DFT results

1. NH₂/NH-terminated amorphous Si₃N₄ (4.3 NH₂/nm², 4.3 NH/nm²), (cyclopentadienyl)tris(dimethylamido)hafnium adsorbed on a full inhibitor layer of benzotriazole (bound by benzotriazole + NH2* → C6H4N3* + NH3; 3.4 per nm²), at a gas pressure of 10 Pa, in a 1.16 nm² simulation cell: transition-state theory on rev-vdW-DF2//r²SCAN+rVV10 (remark: not checked against measurements; one patch of a glass that a learned potential made; the slab has a lower form; with estimated vibrations) log10 of the equilibrium fractional coverage of the molecular (non-dissociated) precursor state at 250 °C, ignoring its reactions -9.6
2. clean tungsten (110) surface, isopropoxodimethylaluminium adsorbed, at a gas pressure of 10 Pa, in a 1.13 nm² simulation cell: transition-state theory on rev-vdW-DF2//r²SCAN+rVV10 (remark: this method missed its lab check on desorption) log10 of the equilibrium fractional coverage of the molecular (non-dissociated) precursor state at 250 °C, ignoring its reactions 0.0